Calculated properties

Task: estimate the HSE06 hybrid DFT result for the P21/c monoclinic phase of Hf0.5Zr0.5O2 with Ca dopants at 3.12% of cation sites and charge-neutralizing O vacancies at 1.56% of sites (zero external stress, random alloy modelled by one Zr16Hf15CaO63 SQS).
Answer: ε_r^S (static, mean) 18.0, smallest principal value of ε_r^S (static) 15.3, middle principal static relative permittivity at fixed strain 18.7 and largest eigenvalue of the static dielectric tensor at fixed strain 20.0

Q: What does r2SCAN meta-GGA give for polar orthorhombic (Pca21) Hf0.5Zr0.5O2 with Sc on 6.25% of the cation sites and compensating vacancies on 1.56% of the O sites ((111) film at +1% biaxial strain, one quasi-random Hf15Zr15Sc2O63 cell) (remark: not checked against measurements)?
A: The ε_r^S (static, mean) is 24.7, the out-of-plane static relative permittivity of the film, strain-clamped is 23.5, the mean electronic dielectric constant is 4.82, the κ along the long axis a (static, fixed strain) is 20.9, the clamped static relative permittivity along b is 26.2 and the low-frequency dielectric constant along [001], the polar axis, at constant strain is 26.9.

Task: estimate the r2SCAN meta-GGA result for polar orthorhombic (Pca21) ZrO2 with Ce on 6.25% of the cation sites (film orientation (111), -2% biaxial strain, Zr30Ce2O64 simulation cell, one quasi-random structure) (remark: not checked against measurements).
Answer: ε_r^S (static, mean) 26.2, out-of-plane static relative permittivity of the film, strain-clamped 27.6, mean electronic dielectric constant 5.17, κ along the long axis a (static, fixed strain) 21.9, clamped static relative permittivity along b 27.2 and low-frequency dielectric constant along [001], the polar axis, at constant strain 29.5

Q: What does r²SCAN+rVV10 with PBEsol's Born charges and ε∞ give for the 4-formula-unit SrTiO3 perovskite supercell with 3 Ba substituted for Sr (lowest arrangement found, (111) film at 0% biaxial strain, space group Pm, pseudocubic axes a ≤ b ≤ c, single domain at 0 K and fixed strain) (remark: this method missed its lab check; for one orientation of the dopants; the cell is polar, so this may be a frozen ferroelectric's response; omits the quantum motion that keeps real SrTiO3 non-polar)?
A: The mean static dielectric constant ε_0 is 70.8, the static dielectric constant ε_s normal to the film plane is 82.6, the ε_s along a is 86.8, the zero-frequency dielectric constant for E ∥ b is 62.8 and the c-axis static dielectric constant is 62.8.

Task: estimate the r2SCAN meta-GGA result for Hf0.5Zr0.5O2 in the tetragonal P42/nmc phase with 6.25% aluminum and 6.25% tantalum substitution on the cation sublattice (zero external stress, random alloy modelled by one Hf14Zr14Al2Ta2O64 SQS) (remark: the same calculation in r2SCAN+rVV10 missed its lab check; the tetragonal cell is distorted, and is tetragonal only on average; functionals disagree widely).
Answer: ε_r^S (static, mean) 25.9, smallest principal value of ε_r^S (static) 16.9, middle principal static relative permittivity at fixed strain 28.8 and largest eigenvalue of the static dielectric tensor at fixed strain 32.0

Q: What does DFT (PBEsol) give for tetragonal (P42/nmc) ZrO2 with N on 3.12% of the anion sites and H on 3.12% of the anion sites (stress-free, Zr32O60N2H2 cell) (remark: the same calculation in r2SCAN+rVV10 missed its lab check)?
A: The ε_r^S (static, mean) is 47.6, the smallest principal value of ε_r^S (static) is 21.2, the middle principal static relative permittivity at fixed strain is 60.0 and the largest eigenvalue of the static dielectric tensor at fixed strain is 61.6.

Task: estimate the DFT-LDA result for (In, F) co-substituted perovskite SrTiO3 (1 In on Ti sites and 1 F on O sites per 4 formula units) (lowest-energy configuration found, zero stress, space group P1, pseudocubic axes a ≤ b ≤ c, single-domain response at 0 K and constant strain) (remark: the same calculation in r2SCAN+rVV10 missed its lab check; the cell is polar, so this may be a frozen ferroelectric's response; omits the quantum motion that keeps real SrTiO3 non-polar).
Answer: mean static dielectric constant ε_0 72.0, ε_s along a 87.8, zero-frequency dielectric constant for E ∥ b 68.3 and c-axis static dielectric constant 60.0

Task: estimate the r2SCAN meta-GGA result for polar orthorhombic (Pca21) ZrO2 with Y on 6.25% of the cation sites and compensating vacancies on 1.56% of the O sites ((001) film at 0% biaxial strain, one quasi-random Zr30Y2O63 cell) (remark: not checked against measurements).
Answer: ε_r^S (static, mean) 26.0, out-of-plane static relative permittivity of the film, strain-clamped 28.9, mean electronic dielectric constant 4.94, κ along the long axis a (static, fixed strain) 21.7, clamped static relative permittivity along b 27.4 and low-frequency dielectric constant along [001], the polar axis, at constant strain 28.9

Task: estimate the r²SCAN+rVV10 result for monoclinic (P21/c) Hf0.5Zr0.5O2 with Ga on 9.38% of the cation sites and V on 9.38% of the cation sites (stress-free, one quasi-random Hf13Zr13Ga3V3O64 cell).
Answer: ε_r^S (static, mean) 21.4, smallest principal value of ε_r^S (static) 16.5, middle principal static relative permittivity at fixed strain 22.6 and largest eigenvalue of the static dielectric tensor at fixed strain 25.2

Task: estimate the r2SCAN meta-GGA result for monoclinic (P21/c) ZrO2 with Zn on 3.12% of the cation sites and compensating vacancies on 1.56% of the O sites (clamped to the polar phase's (001) plane at 0% biaxial strain, in its own lowest orientation, one quasi-random Zr31ZnO63 cell) (remark: not checked against measurements).
Answer: ε_r^S (static, mean) 20.1, static ε^S_33 in the film frame, long axis along the normal and twofold axis in the plane 17.0, mean electronic dielectric constant 4.83, smallest principal value of ε_r^S (static) 16.6, middle principal static relative permittivity at fixed strain 21.7 and largest eigenvalue of the static dielectric tensor at fixed strain 21.9

Q: What does r²SCAN+rVV10 give for vacancy-compensated Y-doped Pca2₁ HfO2, Y on 12.5% of cation sites and vacancies on 3.12% of O sites (film orientation (001), 0% biaxial strain, Hf28Y4O62 simulation cell, one quasi-random structure) (remark: not checked against measurements)?
A: The ε_r^S (static, mean) is 21.7, the out-of-plane static relative permittivity of the film, strain-clamped is 24.2, the mean electronic dielectric constant is 4.58, the κ along the long axis a (static, fixed strain) is 18.9, the clamped static relative permittivity along b is 21.9 and the low-frequency dielectric constant along [001], the polar axis, at constant strain is 24.2.

Task: estimate the DFT (PBEsol) result for monoclinic (P21/c) Hf0.5Zr0.5O2 with Ba on 3.12% of the cation sites and compensating vacancies on 1.56% of the O sites (clamped to the polar phase's (111) plane at +2% biaxial strain, in its own lowest orientation, one quasi-random Zr16Hf15BaO63 cell) (remark: not checked against measurements).
Answer: ε_r^S (static, mean) 20.9, static ε^S_33 in the film frame, long axis at ~55° and twofold axis at ~55° to the film normal, normal within the obtuse monoclinic angle 21.9, mean electronic dielectric constant 5.28, smallest principal value of ε_r^S (static) 17.4, middle principal static relative permittivity at fixed strain 22.3 and largest eigenvalue of the static dielectric tensor at fixed strain 22.9

Task: estimate the DFT (PBEsol) result for a periodic stack of TiO2 and HfO2 (001) layers sharing one rutile lattice (2/2 periodicity in cation planes, lattice fixed at its zero-stress parameters, space group I-4, directions as in ideal rutile with a ≤ b, single domain at T = 0 K) (remark: the same calculation in r2SCAN+rVV10 missed its lab check; functionals give different space groups; undoped rutile TiO2 comes out much too soft).
Answer: mean static dielectric constant ε_0 76.0, cross-plane static dielectric constant κ 56.9, ε_s along a 85.5, zero-frequency dielectric constant for E ∥ b 85.5 and c-axis static dielectric constant 56.9

Task: estimate the r²SCAN+rVV10 result for vacancy-compensated Gd-doped Pca2₁ HfO2, Gd on 6.25% of cation sites and vacancies on 1.56% of O sites (zero external stress, random alloy modelled by one Hf30Gd2O63 SQS).
Answer: ε_r^S (static, mean) 21.2, κ along the long axis a (static, fixed strain) 18.8, clamped static relative permittivity along b 22.5 and low-frequency dielectric constant along [001], the polar axis, at constant strain 22.4

Task: estimate the r²SCAN+rVV10 result for vacancy-compensated Gd-doped Pca2₁ Hf0.5Zr0.5O2, Gd on 6.25% of cation sites and vacancies on 1.56% of O sites (film orientation (001), -2% biaxial strain, Hf15Zr15Gd2O63 simulation cell, one quasi-random structure) (remark: not checked against measurements).
Answer: ε_r^S (static, mean) 21.8, out-of-plane static relative permittivity of the film, strain-clamped 24.6, mean electronic dielectric constant 4.85, κ along the long axis a (static, fixed strain) 18.8, clamped static relative permittivity along b 22.1 and low-frequency dielectric constant along [001], the polar axis, at constant strain 24.6

Task: estimate the DFT (PBEsol) result for HfO2 in the tetragonal P42/nmc structure with Co replacing 3.12% of the cations, charge-balanced by vacancies on 1.56% of the O sites (zero external stress, random alloy modelled by one Hf31CoO63 SQS) (remark: the same calculation in r2SCAN+rVV10 missed its lab check; the tetragonal cell is distorted, and is tetragonal only on average; the cell is held, and may deform if free; linear only in small fields; functionals disagree widely).
Answer: ε_r^S (static, mean) 107.7, smallest principal value of ε_r^S (static) 20.2, middle principal static relative permittivity at fixed strain 93.7 and largest eigenvalue of the static dielectric tensor at fixed strain 209.1

Task: estimate the r²SCAN+rVV10 result for ZrO2, tetragonal, S.G. P42/nmc (on a (111) polar-phase template at -3% epitaxial strain, each phase in its own minimum-energy orientation) (remark: this method missed its lab check; the tetragonal cell is distorted, and is tetragonal only on average).
Answer: ε_r^S (static, mean) 22.4, zero-frequency out-of-plane permittivity, strain-clamped, with the fourfold axis roughly 55° from the film normal 15.2, smallest principal value of ε_r^S (static) 14.4, middle principal static relative permittivity at fixed strain 18.5 and largest eigenvalue of the static dielectric tensor at fixed strain 34.3

Q: What does r²SCAN+rVV10 give for tetragonal P42/nmc HfO2 with Gd substituting 3.12% of the cation sites and F substituting 1.56% of the anion sites (zero external stress, random alloy modelled by one Hf31GdO63F SQS) (remark: this method missed its lab check; the cell is held, and may deform if free; functionals disagree widely)?
A: The ε_r^S (static, mean) is 93.6, the smallest principal value of ε_r^S (static) is 17.6, the middle principal static relative permittivity at fixed strain is 118.8 and the largest eigenvalue of the static dielectric tensor at fixed strain is 144.4.

Task: estimate the r²SCAN+rVV10 with PBEsol's Born charges and ε∞ result for rutile TiO2 with 1 Ti replaced by Sn in a supercell of 8 formula units (pseudomorphic (101) film on RuO2, single-domain P-1 phase, ideal rutile frame, at 0 K and constant strain) (remark: this method missed its lab check; a very soft mode makes the permittivity uncertain normal to the film; functionals disagree on whether it's polar; for one orientation of the dopants; undoped rutile TiO2 comes out much too soft).
Answer: mean static dielectric constant ε_0 416, static dielectric constant ε_s normal to the film plane 550, ε_s along a 640, zero-frequency dielectric constant for E ∥ b 363 and c-axis static dielectric constant 245

Q: What does DFT (PBEsol) give for a (110) superlattice of perovskite SrTiO3 and CaTiO3 (1 and 1 cation planes in turn, stress-free, space group P42mc, pseudocubic axes a ≤ b, single domain at 0 K and fixed strain) (remark: the same calculation in r2SCAN+rVV10 missed its lab check; the cell is polar, so this may be a frozen ferroelectric's response; omits the quantum motion that keeps real SrTiO3 non-polar)?
A: The mean static dielectric constant ε_0 is 122, the cross-plane static dielectric constant κ is 163, the ε_s along a is 163, the zero-frequency dielectric constant for E ∥ b is 163 and the c-axis static dielectric constant is 39.5.

Task: estimate the DFT-LDA result for perovskite SrTiO3 with 1 In for Ti and 1 Ta for Ti in 4 formula units (lowest arrangement found, stress-free, space group P1, pseudocubic axes a ≤ b ≤ c, single domain at 0 K and fixed strain) (remark: the same calculation in r2SCAN+rVV10 missed its lab check; a very soft mode makes the permittivity uncertain along one axis; the cell is polar, so this may be a frozen ferroelectric's response; omits the quantum motion that keeps real SrTiO3 non-polar).
Answer: mean static dielectric constant ε_0 109, ε_s along a 96.2, zero-frequency dielectric constant for E ∥ b 155 and c-axis static dielectric constant 74.3

Task: estimate the r²SCAN+rVV10 result for polar orthorhombic (Pca21) HfO2 with Ti on 6.25% of the cation sites (film orientation (001), +2% biaxial strain, Hf30Ti2O64 simulation cell, one quasi-random structure) (remark: not checked against measurements).
Answer: ε_r^S (static, mean) 25.4, out-of-plane static relative permittivity of the film, strain-clamped 26.1, mean electronic dielectric constant 4.83, κ along the long axis a (static, fixed strain) 21.1, clamped static relative permittivity along b 29.1 and low-frequency dielectric constant along [001], the polar axis, at constant strain 26.1

Q: What does r²SCAN+rVV10 with PBEsol's Born charges and ε∞ give for a (111)-oriented SrTiO3/SrZrO3 perovskite superlattice (2 and 2 cation planes in turn, stress-free, space group Pc, pseudocubic axes a ≤ b ≤ c, single domain at 0 K and fixed strain) (remark: this method missed its lab check; omits the quantum motion that keeps real SrTiO3 non-polar)?
A: The mean static dielectric constant ε_0 is 124, the cross-plane static dielectric constant κ is 78.8, the ε_s along a is 121, the zero-frequency dielectric constant for E ∥ b is 125 and the c-axis static dielectric constant is 125.

Q: What does DFT-LDA give for the P21/c monoclinic phase of Hf0.5Zr0.5O2 with Ca dopants at 3.12% of cation sites and charge-neutralizing O vacancies at 1.56% of sites (lattice-matched to the polar phase's (001) plane under +1% biaxial strain, own minimum-energy orientation, cation disorder from a single Zr16Hf15CaO63 SQS) (remark: not checked against measurements)?
A: The ε_r^S (static, mean) is 18.8, the static ε^S_33 in the film frame, long axis along the normal and twofold axis in the plane is 15.5, the mean electronic dielectric constant is 5.09, the smallest principal value of ε_r^S (static) is 15.3, the middle principal static relative permittivity at fixed strain is 20.2 and the largest eigenvalue of the static dielectric tensor at fixed strain is 20.8.

Q: What does DFT-LDA give for tetragonal (P42/nmc) ZrO2 with Cd on 6.25% of the cation sites and compensating vacancies on 3.12% of the O sites (stress-free, one quasi-random Zr30Cd2O62 cell) (remark: the same calculation in r2SCAN+rVV10 missed its lab check)?
A: The ε_r^S (static, mean) is 38.8, the smallest principal value of ε_r^S (static) is 23.7, the middle principal static relative permittivity at fixed strain is 41.7 and the largest eigenvalue of the static dielectric tensor at fixed strain is 51.0.

Q: What does DFT (PBEsol) give for a rock-salt MgO supercell with 1 of its 16 Mg atoms replaced by Be ((111) film clamped to the lattice of NbN, space group Cm, pseudocubic axes a ≤ b ≤ c, single domain at 0 K and fixed strain) (remark: the same calculation in r2SCAN+rVV10 missed its lab check; r2SCAN+rVV10 misses the rise in permittivity seen in real (Be,Mg)O films)?
A: The mean static dielectric constant ε_0 is 12.8, the static dielectric constant ε_s normal to the film plane is 12.5, the ε_s along a is 12.4, the zero-frequency dielectric constant for E ∥ b is 13.0 and the c-axis static dielectric constant is 13.0.

Task: estimate the HSE06 hybrid DFT result for monoclinic (P21/c) Hf0.5Zr0.5O2 with Al on 3.12% of the cation sites, Sc on 3.12% of the cation sites and compensating vacancies on 1.56% of the O sites (stress-free, one quasi-random Hf15Zr15AlScO63 cell).
Answer: ε_r^S (static, mean) 18.1, smallest principal value of ε_r^S (static) 15.6, middle principal static relative permittivity at fixed strain 18.9 and largest eigenvalue of the static dielectric tensor at fixed strain 19.7

Q: What does DFT (PBEsol) give for yttrium- and molybdenum-doped TiO2 anatase (2 Y and 1 Mo in place of titanium in 8 formula units) (lowest in energy of the arrangements tried, relaxed to σ_ij = 0, P1 space group, ideal anatase frame with a ≤ b, one domain, fixed-strain response at 0 K) (remark: the same calculation in r2SCAN+rVV10 missed its lab check; the anatase cell is partly reconstructed; the cell is polar, so this may be a frozen ferroelectric's response)?
A: The mean static dielectric constant ε_0 is 34.8, the ε_s along a is 32.8, the zero-frequency dielectric constant for E ∥ b is 53.4 and the c-axis static dielectric constant is 18.1.

Q: What does DFT (PBEsol) give for rutile TiO2 with 4 Ti replaced by Si in a supercell of 8 formula units (one quasirandom supercell at zero stress, space group Cm, ideal rutile setting a ≤ b, single-domain response at constant strain and 0 K) (remark: the same calculation in r2SCAN+rVV10 missed its lab check; the cell is polar, so this may be a frozen ferroelectric's response; undoped rutile TiO2 comes out much too soft)?
A: The mean static dielectric constant ε_0 is 35.2, the ε_s along a is 36.4, the zero-frequency dielectric constant for E ∥ b is 36.4 and the c-axis static dielectric constant is 32.6.

Q: What does DFT (PBEsol) give for monoclinic HfO2 (P21/c) missing 3.12% of its O atoms, with the resulting vacancies uncompensated (in its most stable orientation for a coherent match to the (001) plane of the polar polymorph under +2% biaxial strain, Hf32O62 supercell) (remark: not checked against measurements)?
A: The ε_r^S (static, mean) is 18.5, the ε_r,⊥ (static, clamped), long axis and twofold axis in the film's plane is 21.3, the mean electronic dielectric constant is 5.47, the smallest principal value of ε_r^S (static) is 15.5, the middle principal static relative permittivity at fixed strain is 18.8 and the largest eigenvalue of the static dielectric tensor at fixed strain is 21.4.

Task: estimate the r²SCAN+rVV10 with PBEsol's Born charges and ε∞ result for rutile TiO2 codoped with 1 Sc_Ti and 1 Sb_Ti per 8 f.u. (lowest arrangement found, stress-free, space group C2/m, the ideal rutile cell's axes a ≤ b, single domain at 0 K and fixed strain) (remark: this method missed its lab check; undoped rutile TiO2 comes out much too soft).
Answer: mean static dielectric constant ε_0 115, ε_s along a 78.6, zero-frequency dielectric constant for E ∥ b 78.6 and c-axis static dielectric constant 189

Q: What does r2SCAN meta-GGA give for tetragonal (P42/nmc) ZrO2 doped with 6.25 at.% Si (cation basis) (lattice-matched to the polar phase's (111) plane under 0% biaxial strain, own minimum-energy orientation, cation disorder from a single Zr30Si2O64 SQS) (remark: the same calculation in r2SCAN+rVV10 missed its lab check; functionals disagree widely)?
A: The ε_r^S (static, mean) is 62.6, the zero-frequency out-of-plane permittivity, strain-clamped, with the fourfold axis roughly 55° from the film normal is 47.6, the smallest principal value of ε_r^S (static) is 19.6, the middle principal static relative permittivity at fixed strain is 48.7 and the largest eigenvalue of the static dielectric tensor at fixed strain is 119.6.